compound, space group, functional, result, measured
Ca2Zn5Ge, "P21/m, #11", r2SCAN, "e-ph-limited resistivity at 300 K, minimised over current direction 19.01 μΩ-cm; ratio of the resistivity along the least conductive direction to that along the most conductive 5.67; electrical resistivity due to phonon scattering at 77 K, calculated with Ziman's formula and the r2SCAN functional 6.66 μΩ-cm; phonon-limited temperature coefficient of resistivity α (r2SCAN, 300 K) 0.353 % per K; Drude momentum relaxation time at T = 300 K calculated with r²SCAN 12.1 fs; ħω_p (r²SCAN) 3.32 eV", -
DyYFe4, F-43m, PBEsol, "e-ph-limited resistivity at 300 K, minimised over current direction 26.04 μΩ-cm; average current spin polarisation with electron–phonon scattering alone 3 %; abs(mean current spin polarization), e–ph scattering only 3 %; maximum spin polarization of the phonon-limited current over all directions 3 %", -
ordered PmMg1.5Hg1.5, "R3m, #160", r2SCAN, "e-ph-limited resistivity at 300 K, minimised over current direction 24.31 μΩ-cm", -
Ca2N, "R-3m, #166", r2SCAN, "e-ph-limited resistivity at 300 K, minimised over current direction 6.67 μΩ-cm", -
Cs3Cd7, "Cmmm, #65", r2SCAN, "e-ph-limited resistivity at 300 K, minimised over current direction 164.33 μΩ-cm", -
Zr3ZnC, "Cmcm, #63", r2SCAN, "e-ph-limited resistivity at 300 K, minimised over current direction 35.32 μΩ-cm", -
face-centered cubic Pd, -, PBEsol, "e-ph-limited resistivity at 300 K, minimised over current direction 8.03 μΩ-cm; ratio of the resistivity along the least conductive direction to that along the most conductive 1.00; resistivity due to phonon scattering at 77 K, calculated with Ziman's formula 1.31 μΩ-cm; phonon-limited (1/ρ)(dρ/dT) at T = 300 K 0.358 % per K; Drude scattering time τ at 300 K 10.9 fs; plasma frequency (PBEsol) 7.49 eV", "plasma energy 6.5 eV (crystalline, Drude range up to 0.16 eV, damping 0.16 eV, optical)"
ZrNbB3, "Cmcm, #63", PBEsol, "e-ph-limited resistivity at 300 K, minimised over current direction 7.59 μΩ-cm; ratio of the resistivity along the least conductive direction to that along the most conductive 1.35; resistivity due to phonon scattering at 77 K, calculated with Ziman's formula 0.52 μΩ-cm; phonon-limited (1/ρ)(dρ/dT) at T = 300 K 0.488 % per K; Drude scattering time τ at 300 K 33.1 fs; plasma frequency (PBEsol) 4.05 eV", -
Sc2ZnN, "Cmcm, #63", r2SCAN, "e-ph-limited resistivity at 300 K, minimised over current direction 18.24 μΩ-cm", -
Li3Cd, "I4/mmm, #139", r2SCAN, "e-ph-limited resistivity at 300 K, minimised over current direction 11.54 μΩ-cm", -
Sc2AsS, "R-3m, #166", r2SCAN, "e-ph-limited resistivity at 300 K, minimised over current direction 17.14 μΩ-cm", -
In3GeO6, "R-3, #148", PBEsol, "e-ph-limited resistivity at 300 K, minimised over current direction 18.75 μΩ-cm; ratio of the resistivity along the least conductive direction to that along the most conductive 1.08; resistivity due to phonon scattering at 77 K, calculated with Ziman's formula 1.24 μΩ-cm; phonon-limited (1/ρ)(dρ/dT) at T = 300 K 0.469 % per K; Drude scattering time τ at 300 K 21.4 fs; plasma frequency (PBEsol) 3.45 eV", -
ε-Au3In, -, PBEsol, "e-ph-limited resistivity at 300 K, minimised over current direction 7.41 μΩ-cm; ratio of the resistivity along the least conductive direction to that along the most conductive 1.45; resistivity due to phonon scattering at 77 K, calculated with Ziman's formula 2.12 μΩ-cm; phonon-limited (1/ρ)(dρ/dT) at T = 300 K 0.339 % per K; Drude scattering time τ at 300 K 8.3 fs; plasma frequency (PBEsol) 8.02 eV", -
Zr2SiAs3, P-4m2, r2SCAN, "e-ph-limited resistivity at 300 K, minimised over current direction 22.29 μΩ-cm", -
DyCd2, "P6/mmm, #191", r2SCAN, "e-ph-limited resistivity at 300 K, minimised over current direction 25.74 μΩ-cm", -
TiNbGa, "P63/mmc, #194", r2SCAN, "e-ph-limited resistivity at 300 K, minimised over current direction 18.00 μΩ-cm", -
Rh2InGe, "P21/c, #14", r2SCAN, "e-ph-limited resistivity at 300 K, minimised over current direction 19.54 μΩ-cm", -
Na2Sr3Pd, "Cmmm, #65", r2SCAN, "e-ph-limited resistivity at 300 K, minimised over current direction 13.70 μΩ-cm", -
Cu3Si, "P63/mmc, #194", r2SCAN, "e-ph-limited resistivity at 300 K, minimised over current direction 5.47 μΩ-cm", -
ullmannite-type PdSbSe, -, PBEsol, "e-ph-limited resistivity at 300 K, minimised over current direction 37.87 μΩ-cm; ratio of the resistivity along the least conductive direction to that along the most conductive 1.00; resistivity due to phonon scattering at 77 K, calculated with Ziman's formula 6.78 μΩ-cm; phonon-limited (1/ρ)(dρ/dT) at T = 300 K 0.353 % per K; Drude scattering time τ at 300 K 12.4 fs; plasma frequency (PBEsol) 3.23 eV", -
Nd5ThSb6, "C2/m, #12", r2SCAN, "e-ph-limited resistivity at 300 K, minimised over current direction 23.73 μΩ-cm", -
Cu2Ag3, "P4/nmm, #129", r2SCAN, "e-ph-limited resistivity at 300 K, minimised over current direction 2.73 μΩ-cm", -
211 MAX phase V2AlC, -, PBEsol, "e-ph-limited resistivity at 300 K, minimised over current direction 12.16 μΩ-cm; ratio of the resistivity along the least conductive direction to that along the most conductive 4.01; resistivity due to phonon scattering at 77 K, calculated with Ziman's formula 0.88 μΩ-cm; phonon-limited (1/ρ)(dρ/dT) at T = 300 K 0.461 % per K; Drude scattering time τ at 300 K 19.0 fs; plasma frequency (PBEsol) 3.99 eV", -
Zr2MoSi2, "P4/mbm, #127", r2SCAN, "e-ph-limited resistivity at 300 K, minimised over current direction 41.42 μΩ-cm", -